1. a-InGaO (In:Ga = 1:1), O atom (bonded to 2 In and 2 Ga at 1.92 to 2.17 Å), defect-free, melt-quenched sample 6: HSE06 on r²SCAN geometries (remark: such values missed their lab check; a learned potential made the glass; the sign means little, as η is near 1) ¹⁷O quadrupolar coupling constant C_Q -1.96 MHz
2. pristine (111) facet of Al, ordered monolayer of the phosphonic acid C12H27O3P (R-PO(OH)2 → RPO3* + H2, R = dodecyl), 3.63 molecules/nm², 1 per cell: rev-vdW-DF2 (remark: not checked against measurements) work function of the bare surface 4.27 eV
3. IrSi (Pnma, no. 62), Cl_{i} migration, fastest direction: [010]: r²SCAN+rVV10 + harmonic transition-state theory on rescaled r²SCAN geometries and vibrations (remark: not checked against measurements; the small cell strains the interstitial, raising its energy; the small cell strains the saddle, raising its energy; most of the impurity would be trapped at vacancies, so a measured diffusivity would be lower) log10 diffusivity (m²/s, T = 100 °C) -21.0, log10 diffusivity (m²/s, T = 400 °C) -14.8, log10 diffusivity (m²/s, T = 800 °C) -11.9, effective activation energy of diffusivity, −k_B d(ln D)/d(1/T), at 400 °C 1.03 eV, log₁₀ of the diffusivity prefactor in m²/s at 400 °C -7.1
4. the aqueous conversion of [Ca(HSO4)(H2O)7]⁺ (square antiprismatic, singlet, ligand bound by 1 sulfuryl O, protonated at sulfuryl O) to [Ca(HSO4)(H2O)6]⁺ (dodecahedral, singlet, ligand bound by 2 sulfuryl O, protonated at sulfuryl O), balanced by liquid water; ligand, in any protonation state: sulfate: PBE0-D3(BJ)/SMD//B3LYP-D4 with no outer waters (remark: not checked against measurements) standard Gibbs free energy change at 25 °C 2.1 kJ mol⁻¹
5. Ge(100)-(2×1), with one OH and one H on each dimer, and every OH on the same side of the row, band of the rock of CH3 bonded to N (mixed with the N-C stretch of CH2 bonded to C and N; rock of CH3 bonded to C; the higher in wavenumber of 2 such; 3 modes per cell) at the reacting site after the step O-H* + Hf(NEtMe)4 → O-Hf(NEtMe)3* + HNEtMe, 1.3 nm² cell: r²SCAN+rVV10 (remark: the product may have lower forms) intensity-weighted average harmonic wavenumber 1245 1/cm
6. β-Si3N4 (P63/m), interstitial B: HSE06 hybrid DFT (remark: a lower state may be missing; a charge may not be stable; the carriers may be the host's own; this method missed its lab check) lowest stable net charge -5 e
7. interstitial O near the interface of Al2O3 on As-terminated In0.5Ga0.5As(001), 2.9 Å into the amorphous Al2O3 from interface 1, the upper As-terminated (001) face of In0.5Ga0.5As against Al2O3, bonded to 3 Al at charge -2: r2SCAN meta-GGA (remark: one site in one model; shallow levels aren't counted; includes a wider rearrangement of the stack; the defect moves or rebonds away from this site) charge state stable throughout the band gap of In0.5Ga0.5As -2 e
8. ligand elimination from Ti(N(CH3)2)4* to Ti(N(CH3)2)3* + N(CH3)2* on the I-covered (5.5 per nm²) Si-terminated (111) face of C54-TiSi2, slab cell with a surface area of 1.82 nm²: RPBE//rev-vdW-DF2 (remark: the barrier may be too high, as the path starts above the reactants' lowest state; the layer rearranges into a higher form than its reference, and a lower one may exist; any barrier to entering the layer is left out) transition-state level on the energy profile, with the gas-phase reactant as zero 1.81 eV
9. BN (F-43m, no. 216), Pt_{i} migration, path: the lowest for long-range travel, charge 0: r2SCAN meta-GGA (remark: not checked against measurements) lowest principal value of the elastic dipole difference, saddle point minus orientation-averaged ground state (positive = expansive) -7.2 eV, ΔP_2 (ΔP_1 ≤ ΔP_2 ≤ ΔP_3), principal values of the saddle-point elastic dipole minus the orientation-averaged ground-state dipole, positive = expansive -3.3 eV, largest eigenvalue of ΔP_ij = P_ij(saddle) − ⟨P_ij(ground state)⟩ averaged over orientations (positive for lattice expansion) 2.4 eV
10. carbon vacancy near the interface of SiO2 with the two polar faces of 4H-SiC in model 3, Si-coordinated site (CN = 4) in 4H-SiC, d = 3.8 Å from interface 1, (0001) Si face in contact with SiO2: HSE06 hybrid DFT (remark: one site in one model) total spin magnetic moment (q = +2) 0.00 μB, minimum Si–Si distance across the vacancy (q = +2) 3.23 angstrom
11. rocksalt-structured ZnS with substitutional Ca at a cation fraction of 33.3%, zero pressure, one Zn32Ca16S48 SQS: DFT (PBEsol) (remark: not checked against measurements) unit-cell dimension a 5.323 angstrom
12. 4H-SiC (P63mc), N on C's site next to interstitial N, 4H polytype, charge +1, Cs symmetry: RPBE at r²SCAN's lattice d(N–C) at the defect 1.388 angstrom, average N–Si distance over 2 Si neighbors of the defect N atom closest to Si 1.853 angstrom
13. post-reaction complex of the ligand exchange AlH2F + SiH4 → AlH3 + SiH3F in the gas phase, 2S+1 = 1: PW6B95-D3(BJ)//ωB97X-D3(BJ) (remark: not checked against measurements) enthalpy at 298 K with respect to the infinitely separated reactants 22.9 kJ mol⁻¹
14. free-standing ZrO2 slab (parent phase: tetragonal P42/nmc, orientation: (110), cation layers: 6), 3.6 × 3.6 × 5.2 Å cell setting, each surface with 1 × (2 N in place of 3 O) per 26 Å² cell: r²SCAN+rVV10 (remark: the same calculation in HSE06 missed its lab check; it may have no barrier to the lower form; only metastable; the k-mesh can miss a band edge) bulk-referenced ionization potential (average of the two surfaces) 8.29 eV
15. α-cristobalite SiO2(101) with 4.9 single silanols per nm², band of the C-O stretch of O bonded to C and Hf (mixed with the rock of CH3 bonded to C; the higher in wavenumber of 2 such; one mode per cell) at the reacting site after the step O-H* + Hf(OiPr)4 → O-Hf(OiPr)3* + iPrOH, 1.6 nm² cell: rev-vdW-DF2 (remark: the product may have lower forms) mean bond length ⟨r⟩ of the stretching bonds 1.428 angstrom
16. monoclinic HfO2 (P2_1/c, no. 14), Nb atom occupying a Hf lattice site (Nb_{Hf}), lowest formation energy configuration for each q: DD-r²SCAN (remark: the supercell may bias an open shell's anisotropy; not checked against measurements) min eig(P_ij), elastic dipole tensor, q = -1, E_F − E_VBM = 0 (positive for expansion) 0.5 eV, P_2 (principal elastic dipole components ordered P_1 ≤ P_2 ≤ P_3, positive = expansive), q = -1, E_F = E_VBM 2.0 eV, highest elastic dipole principal value for the defect with charge -1, Fermi level at the top of the valence band (expansion positive) 7.2 eV
17. H at an interstitial site in amorphous In-Ga-Zn oxide (In:Ga:Zn = 1:3:2 at. ratio), site-averaged value: HISS + transition-state theory with r²SCAN prefactors (remark: a learned potential made the glass; not checked against measurements; in r2SCAN it would probably ionise first at some sites; leaves out hops that are too fast for the theory, which lowers the mean) lg(k/s⁻¹) for the lowest-barrier H jump from metal to metal at 400 °C in charge state -1 6.4
18. zinc-blende InP (F-43m), Mg on In's site next to N on P's site, charge -1, C3v symmetry, local vibrational mode: the 3rd highest of 4, in a phonon gap: PBEsol at r²SCAN's lattice (remark: its lab check passed, but had no case like this) harmonic mode frequency ω (64-site supercell, Brillouin zone sampled at one point) 213 1/cm
19. the aqueous cleavage of the Si-C bond of SiF3-CH=CH2 (a cluster model of a low-k film, as made or after a plasma) by HF, 3 further explicit waters, etchant at 1 mol/L, associative path: DLPNO-CCSD(T)/CBS//B3LYP-D4 plus ωB97M-V/SMD solvation (remark: this method missed its lab check) overall free-energy barrier ΔG‡ (25 °C, largest climb from the reactants or any earlier minimum) 119.2 kJ mol⁻¹, log10(k_Eyring/s⁻¹) per bond at 25 °C with 1 mol/L etchant -8.1
20. gas-phase reaction Co(CO)3(NO) → Co(CO)3 + NO: a collision-limit estimate on CCSD(T)//PBE0-D3(BJ) with Lindemann falloff (remark: not checked against measurements; a large T1 diagnostic; the program warned about an electronic state) upper-limit log10 k (k in s⁻¹) at 300 °C with 100 Pa of N2 as bath gas -3.6
21. (001)-oriented polar orthorhombic Hf0.5Zr0.5O2 (space group Pca2_1) between short-circuited titanium-terminated TiN(111) electrodes, 8 cation planes thick, ordered alloy, rock-salt TiN strained to fit the film, abrupt single-domain model, polarization counted from cubic fluorite, with 1/2 O added and 1/2 H added for each outermost cation at its top interface, at the top electrode: r²SCAN+rVV10 (remark: this method missed its lab check; includes any change in the interface's bonding) change in electron Schottky barrier height on polarization reversal (P away from minus toward the electrode) -0.24 eV, effective interfacial screening length -0.020 angstrom
22. a-InGaO (In:Ga = 1:2), O atom (bonded to 2 In and 1 Ga; 3.66 Å from the defect) at interstitial H (charge +1; as a hydroxyl; nearest metals Ga at 2.4 Å, Ga at 2.4 Å, Ga at 3.0 Å, Ga at 3.1 Å and In at 3.4 Å): HSE06 on r²SCAN geometries (remark: such values missed their lab check; a learned potential made the glass) ¹⁷O quadrupolar coupling constant C_Q 4.27 MHz
23. wurtzite AlN with B on 8.33% of the cation sites and Gd on 8.33% of the cation sites, stress-free, one quasi-random Al40B4Gd4N48 cell, uniform polarization reversal through the layered hexagonal structure: HSE06 on r²SCAN+rVV10 geometries (remark: 4f levels left out) computed E_gap (at the transition state) 3.70 eV
24. pristine Ru(0001) slab, band of the Mo-Cl stretch of Cl bonded to Mo (mixed with the Ru-O stretch of O bonded to Mo and Ru; one mode per cell) at the reacting site before the step MoO2Cl* → MoO2* + Cl* (earlier: MoO2Cl2 dissociates at its bond to Cl), 1.0 nm² per periodic cell: DFT (PBEsol) mean bond length ⟨r⟩ of the stretching bonds 2.253 angstrom